Calculated properties

1. YReNSeF2 in R-3m: r2SCAN+rVV10 density 6.51 g/cm3, decomposition energy ΔEd (compound minus competing phases) 118 meV/atom, cohesive energy 5.89 eV per atom
2. CaSn3Te4 in Pm-3m: r2SCAN+rVV10 density 5.89 g/cm3, decomposition energy ΔEd (compound minus competing phases) 7 meV/atom, cohesive energy 3.52 eV per atom